formula  space group  case  functional  remark  result
AlIr3Fe4  P21/m, monoclinic  -  r²SCAN  -  bulk elastic modulus 228 GPa
Ti7ThRb32O32  P1, triclinic  (011) slab  r²SCAN  perhaps lowered by a distortion  surface energy per unit area 0.38 J/m^2
BSCl  P-3m1, trigonal  -  r2SCAN+D4  -  calculated minimum direct band gap 3.58 eV
Ga6La  I4/mmm, tetragonal  (001) slab  the study of adsorption in HSE06 (starting from r2SCAN's structures)  -  oxygen adsorption energy calculated with the HSE06 hybrid functional 0.04 eV
Cr3MgN4  P21/m, monoclinic  (100) slab  r²SCAN  -  surface energy per unit area 1.25 J/m^2
GeSeS  P21/c, monoclinic  scheme: MBD-FI, parts: layers  HSE06+TS (on r2SCAN+rVV10's structures)  -  exfoliation energy per unit area (HSE06+TS-vdW) 13.7 meV/Å²
WCu3KS4  P21, monoclinic  -  r²SCAN  -  E_form -0.67 eV atom⁻¹
Sn9HgSe18  C2/m, monoclinic  -  r2SCAN+rVV10, for its lowest face  -  surface energy γ 0.12 J/m^2; surface IP 5.55 eV
Al4Ga2Ru  Cmcm, orthorhombic  -  r²SCAN  -  volume 15.6 Å^3/atom
Ir3La3CsSi10  Cmcm, orthorhombic  -  r²SCAN  -  volume 22.1 Å^3/atom
GaCuCl4  I-4, tetragonal  -  HSE06  -  calculated band gap 3.93 eV
PtPd3Rb8Ge4O16  P-4, tetragonal  (110) slab  r²SCAN  may be polar  surface energy per unit area 0.42 J/m^2
Au18Al17TaS36  P-3m1  -  B3LYP  the magnetic order is undecided  max. atomic moment 0.97 Bohr magnetons; volume magnetization μ_0M 0.02 T
OsLa2  Pnma, orthorhombic  (001) slab  r²SCAN  -  adsorption energy of the undissociated CH4 molecule with the r²SCAN meta-GGA -0.12 eV
MnV2Zr2HfGe3  Pmmn, orthorhombic  -  r²SCAN  -  bulk elastic modulus 132 GPa
Y3Ge2Sb  Pmmn, orthorhombic  -  r²SCAN  -  volume 25.2 Å^3/atom
CsAgHfSe2S  Pnma  -  r2SCAN+rVV10  -  volume 26.6 Å^3/atom
W11HfLu7SbO48  P1, triclinic  -  r²SCAN  -  volume 19.9 Å^3/atom
ordered Cs0.125K0.875Si  Pa-3, cubic  -  r2SCAN+rVV10  -  mass density 1.96 g/cm^3; ΔE vs. competing phases 40 meV atom⁻¹; E_coh per atom 2.97 eV atom⁻¹
TlTa2S4  P21/m  -  r²SCAN  -  magnetization M 0.00 μB/atom
ZnAgYAs2  P3m1, trigonal  (11-20) slab, slab: large  the study of adsorption in HSE06 (starting from r2SCAN's structures)  -  E_ads of CO (HSE06) -0.46 eV
Fe5SiB2  I4/mcm  (102) surface  r²SCAN  -  workfunction 4.67 eV
AlCo4Y  Cmmm, orthorhombic  -  r²SCAN  -  mass density 6.68 g/cm^3; ΔE vs. competing phases 31 meV atom⁻¹; E_coh per atom 4.67 eV atom⁻¹; density of states at the Fermi energy 0.52 per eV per atom
Sc5Se6S2  P4332  (210) surface  r2SCAN+rVV10  -  workfunction 5.86 eV